| Crystal | System | Method | Shortest bond from adsorbate Co to surface Co [Å] | Shortest bond from adsorbate Co to surface Al [Å] | Shortest bond from adsorbate C to surface Co [Å] | Shortest bond from adsorbate N to surface Co [Å] | Shortest bond from adsorbate N to surface Al [Å] | Shortest bond from adsorbate O to surface Al [Å] |
|---|---|---|---|---|---|---|---|---|
| Co(CO)3(NO)(ads) on (Al,Co)-terminated CoAl(110) with C2H5(ads) already present at 3.3 nm⁻² | slab cell with a surface area of 0.91 nm² | rev-vdW-DF2 | 2.46 | 2.74 | 1.81 | 1.85 | 1.85 | 1.83 |